Computed values

Mo2Ni6Ir [Fmmm] | r²SCAN | reflectivity at 450 nm 66 % | reflectivity at 550 nm 65 % | reflectivity at 633 nm 64 % | reflectivity at 650 nm 64 %
CuAgZn2 [P4/mmm] | r²SCAN | reflectivity at 450 nm 51 % | reflectivity at 550 nm 57 % | reflectivity at 633 nm 90 % | reflectivity at 650 nm 92 %
CaFe2Si2 [I4/mmm] | r²SCAN | reflectivity at 450 nm 45 % | reflectivity at 550 nm 50 % | reflectivity at 633 nm 50 % | reflectivity at 650 nm 51 %
ZrVFe4 [F-43m] | r²SCAN | reflectivity at 450 nm 53 % | reflectivity at 550 nm 64 % | reflectivity at 633 nm 61 % | reflectivity at 650 nm 61 %
La6IrPd5 [Immm] | r²SCAN | reflectivity at 450 nm 49 % | reflectivity at 550 nm 52 % | reflectivity at 633 nm 48 % | reflectivity at 650 nm 48 %
La3AuAl3 [C2/m] | r²SCAN | reflectivity at 450 nm 58 % | reflectivity at 550 nm 56 % | reflectivity at 633 nm 55 % | reflectivity at 650 nm 55 %
CaCuGa2Al [I-4m2] | r²SCAN | reflectivity at 450 nm 54 % | reflectivity at 550 nm 51 % | reflectivity at 633 nm 50 % | reflectivity at 650 nm 49 %
V2Rh5Pt5 [C2/m] | r²SCAN | reflectivity at 450 nm 75 % | reflectivity at 550 nm 75 % | reflectivity at 633 nm 75 % | reflectivity at 650 nm 75 %
Bi2Te [P-3m1] | r2SCAN+rVV10 | reflectivity at 450 nm 74 % | reflectivity at 550 nm 72 % | reflectivity at 633 nm 67 % | reflectivity at 650 nm 66 %
BaCuAg [I-4m2] | r²SCAN | reflectivity at 450 nm 48 % | reflectivity at 550 nm 60 % | reflectivity at 633 nm 67 % | reflectivity at 650 nm 67 %
Sr2Rh2Al [Immm] | r²SCAN | reflectivity at 450 nm 43 % | reflectivity at 550 nm 45 % | reflectivity at 633 nm 47 % | reflectivity at 650 nm 48 %
Cu2PdSnS4 [I-42m] | r²SCAN | reflectivity at 450 nm 20 % | reflectivity at 550 nm 19 % | reflectivity at 633 nm 28 % | reflectivity at 650 nm 29 %